Calculated properties

1. Sm2Mg2NiCuBi4 in R3m: HSE06+D3 formation energy -0.63 eV/atom